Simulation summary

ωB97M-V//ωB97X-D3(BJ) gives gaseous CoCp(thf) (name: (cyclopentadienyl)(tetrahydrofuran)cobalt) a Co 3d character of the vertically ionized orbital of 92 %, a C 2p character of the vertically ionized orbital of 6 % and an rms radius of the orbital vacated by ionization without geometry relaxation of 1.0 angstrom.

ωB97M-V//ωB97X-D3(BJ) predicts that gaseous Co(vtms)(CO)2(NO) (name: dicarbonyl(nitrosyl)(vinyltrimethylsilane)cobalt) (remark: spin-contaminated) has a Co 3d character of the vertically ionized orbital of 42 %, a N 2p character of the vertically ionized orbital of 20 %, an O 2p character of the vertically ionized orbital of 18 %, a C 2p character of the vertically ionized orbital of 14 %, a hole-orbital weight outside the occupied free-atom shells (vertical ionization) of 5 % and an rms radius of the orbital vacated by ionization without geometry relaxation of 1.8 angstrom.